Simulation summary

Ba3Al2Pb2 (Immm) by r2SCAN => ΔE<sub>f</sub> -0.6 eV atom⁻¹